Computed values

BaAuZnIn (space group R3m), (11-20) surface, 9.1 Å film by hybrid DFT (HSE06) (remark: doubtful: this k-mesh is coarse for a metal) -> work function 3.1 eV
Zr10NiSnSb4 (space group C2, No. 5), neutral Sn-on-Zr antisite defect (6-fold site), pure-element reservoirs, 32-atom supercell by r2SCAN-L (remark: doubtful: it includes the strain energy of another functional's geometry) -> defect formation energy 1.6 eV
CdHg4Se4Te (space group I-4m2), (100) surface, 6.6 Å film by hybrid DFT (HSE06) -> electron affinity 4.3 eV
Sn2Se3(0001) slab (space group R-3c, No. 167), 9.7-Å-thick slab by hybrid DFT (HSE06) (remark: doubtful: this k-mesh is coarse for a metal) -> work function 4.7 eV
LaZrNbN3(1 0 0) slab (space group P21/m, No. 11), 11.2-Å-thick slab by DFT (r2SCAN) -> mean distance to the nearest neighbour 2.204 Å, distance between the film's outermost nuclei 9.821 Å, shortest distance between two atoms 2.049 Å
GaAl2AsSb2 (space group Cm, No. 8) by HSEsol -> theoretical band gap 1.4 eV
Mo4BSi (space group P4/mcc), (101) surface, 7.4 Å film by DFT-PBEsol -> density of states within about 0.2 eV of the Fermi level 0.685 states/eV per atom
TlHF2 (space group I4/mcm, No. 140) by hybrid DFT (HSE06) -> theoretical band gap 4.8 eV
Ir3Ni7 (space group C2/m, No. 12), neutral interstitial H atom, 30-site supercell, μ_Ir at the Ir-rich limit by hybrid DFT (HSE06) (remark: doubtful: it includes the strain energy of another functional's geometry) -> defect formation energy 0.1 eV
HfGeTe(1 0 0) slab (space group P4/nmm, No. 129), 3.8-Å-thick slab by rev-vdW-DF2 (remark: doubtful: it includes the strain energy of another functional's geometry) -> surface energy 0.9 J/m2
TiTaCo2 (space group P4/mmm, No. 123), neutral Co vacancy, pure-element reservoirs, 32-atom supercell by MACE-MPA-0 (machine-learned potential) -> defect formation energy 1.5 eV
ordered Hf0.75Ti0.25S2 (space group R-3m, No. 166), two-dimensional structure, 2-layer-thick film by DFT (LDA) -> ionization energy 6.4 eV
ScTaCo2Bi2(1 0 0) slab (space group Pmn21, No. 31), 8.6-Å-thick slab by HLE16 -> theoretical band gap 0.3 eV
RuRhCo3 (space group Cm, No. 8) by DFT (r2SCAN) -> net moment 1.6 μB/atom
Ba4OBr6 (space group P63mc, No. 186), Sr at the Ba position (10-fold site), 1 of 16 replaced by DD-r2SCANH -> theoretical widest gap near the Fermi level 7.101 eV, theoretical gap between filled and empty levels 7.101 eV
Fr2ThI6(10-10) slab (space group P-3m1, No. 164), 7.3-Å-thick slab by TASK -> ionization energy 5.9 eV
SrCr2As2 (space group I4/mmm, No. 139), neutral interstitial H atom, cell size N_atoms = 25 by BLYP (remark: not the ground state) -> density of states within about 0.4 eV of the Fermi level 0.732 states/eV per atom, spin polarisation near the Fermi level -4.80 %, net spin moment of the cell 23.13 μB, largest spin moment on one atom 2.313 μB
Ca4InSb (space group P4/mmm, No. 123) by DFT (r2SCAN) -> density of states within about 0.2 eV of the Fermi level 0.261 states/eV per atom
Li2HgSiSe4 (space group I-42m, No. 121) by DFT-PBEsol -> bulk modulus 38 GPa
YTaN2O (space group Pmc21, No. 26) by DFT (r2SCAN) -> hole mass (harmonic mean over directions) 0.910 m_e
V3B2(1 0 1) slab (space group P4/mbm, No. 127), 6.6-Å-thick slab by DFT-PBEsol -> density of states within about 0.2 eV of the Fermi level 0.623 states/eV per atom
Sn2PtSe6 (space group R-3, No. 148), two-dimensional structure, 2-layer-thick film by DFT (LDA) -> cleavage energy 0.2 J/m2
B19 TiPd(1 0 0) slab (space group Pmma, No. 51), 13.6-Å-thick slab by DFT-PBEsol -> density of states within about 0.2 eV of the Fermi level 1.338 states/eV per atom
Pd5Ag3(1 1 0) slab (space group Fmmm, No. 69), 11.4-Å-thick slab by PET-MAD-S 1.6 (machine-learned potential) -> surface energy 1.3 J/m2
Pt2Pd3Cu(1 1 0) slab (space group P4/mmm, No. 123), 7.8-Å-thick slab by r2SCAN+SOC (remark: doubtful: it includes the strain energy of another functional's geometry) -> surface energy 1.8 J/m2
ZrWSi, (001) thin film, ~8 Å thick, indexed on the ordered crystal's axes, outermost Zr replaced by Hf by DFT (r2SCAN) -> work function 4.4 eV
ordered Mo0.5W1.5S3 (space group Pm, No. 6) by DFT (r2SCAN) -> volume 17 Å³/atom
Na4CoO4 (space group P-1), Cl substituting for O (site 4 of 4), 1 in 16 by hybrid DFT (HSE06) (remark: not the ground state) -> lattice constant a 5.820 Å, lattice constant b 5.697 Å, lattice constant c 8.899 Å, mean distance from the doped site to its nearest neighbour 2.535 Å, change in volume per atom 5.705 %
Au3Ag4 (space group C2/m, No. 12) by DFT (r2SCAN) -> volume 18 Å³/atom
SiC, sheet by DFT (LDA) -> electron affinity 2.8 eV
Cs2SiH6(11-20) slab (space group P-3m1, No. 164), 11.5-Å-thick slab by DFT (LDA) -> ionization energy 3.8 eV
HfSnS3Te (space group P3m1, No. 156), As at the S position (site 2 of 3), 1 of 12 replaced by r2SCAN+D3(BJ)+SOC -> density of states within about 0.4 eV of the Fermi level 0.219 states/eV per atom